Simulation summary

Ge2V2Te5 (space group P-3m1), -1.5% biaxial strain in the (0001) plane by r²SCAN -> net moment 0.46 μB/atom
Te2 W1, sheet, uniaxial strain of +1.6% in the sheet plane, transverse to the shortest primitive vector, no Poisson relaxation by PET-OMat-S (machine-learned potential) -> energy relative to the unstrained cell 2.661 meV/atom, uniaxial stress, positive in tension 1.371 N/m
Mg1 O3 Sn1 (space group Pm-3m) by LDA -> volume 12.6 Å³/atom
rutile SnO2 (space group P42/mnm), +1% biaxial strain in the (110) plane by AM05 -> calculated band gap 0.73 eV; vs experiment: unstrained SnO2 (P42/mnm): band gap = 3.5 eV (approximate)
Bi1 Ce2 Sb1 (space group R-3m) by PET-OMat-S (machine-learned potential) -> energy of formation -0.93 eV/atom
Ba1 Ca1 O6 Zr2 (space group P4/mmm), constrained to the SrCaZr2O6 lattice by PBE (remark: doubtful) -> hole mass (harmonic mean over directions) 1.261 m_e
Ga1 Sb1 (space group Pm-3m), constrained to the InSb lattice by PBEsol -> mean distance to the nearest neighbour 3.232 Å, mean distance from the Ga site to its 8 nearest neighbours 3.232 Å
HfZrSe4 (space group P-4m2) by WC -> calculated band gap 0.23 eV
Co6 Ge5 Si1 Zr1 (space group P6mm), (0001) biaxial strain, ε = -3% by LAK (remark: doubtful: the average over energy may be far from the value at the Fermi level itself, and can even change the other way) -> density of states within about 0.4 eV of the Fermi level 0.541 states/eV per atom
Ba2TiSnO6 (space group P4/mmm), at 16 GPa by PBE+U -> mean electron mass 0.40 m_e
Cd2 Hg1 S3 (space group I-4m2), (001) biaxial strain, ε = +2% by r²SCAN -> lattice constant a 4.262 Å, lattice constant c 17.10 Å, density 5.576 g/cm³, mean distance to the nearest neighbour 2.559 Å, shortest distance from Cd to its first shell of neighbours 2.555 Å, longest distance from Cd to its first shell of neighbours 2.558 Å
P1 Pb4 (space group I4/mmm) by PBEsol -> density of states within about 0.2 eV of the Fermi level 0.449 states/eV per atom